Simulation summary

Q: What does LDA give for hexagonal Cs$_{2}$AgAuTe$_{2}$ [No. 187] (uniaxial [0001] strain of -1%)?
A: The strain energy E$_{s}$ is 0.382 meV per atom and the uniaxial stress (tension positive) is -0.341 GPa.

Q: What does PET-OMat-S (machine-learned potential) give for TaRu2RhAl2 [P4mm]?
A: The frequency of the lowest Γ-point optical mode (negative values denote imaginary frequencies) is 94.59 cm⁻¹.

Task: estimate the r²SCAN+D3(BJ) result for monoclinic Zr$_{2}$PSe$_{2}$ [No. 12].
Answer: cell parameter a 6.459 angstrom, unit cell dimension b 3.731 angstrom, c-axis length 9.478 angstrom, mass per unit volume 5.545 g/cm3, average nearest-neighbour interatomic distance 2.657 angstrom and Se–neighbour distance averaged over the 3 closest atoms 2.687 angstrom

Q: What does LDA give for orthorhombic Ga$_{3}$AlPAs$_{3}$ [No. 38]?
A: The calculated energy band gap is 0.76 eV.